Simulation summary

## titanium disilicide [Cmcm], 0.2 at.% Ti-rich
r2SCAN + dilute-defect thermodynamics results
remark: this method missed its lab check on diffusion in compounds; a lower path may exist
effective Arrhenius activation energy at 300 °C for vacancy-mechanism diffusion along [010] via V_Ti, vacancy formation included: 9.20 eV
effective diffusion activation energy parallel to b at 300 °C, divacancy mechanism, including formation and migration terms: 5.95 eV
Ea^eff (Ti_i, b axis, 300 °C), formation + migration: 6.82 eV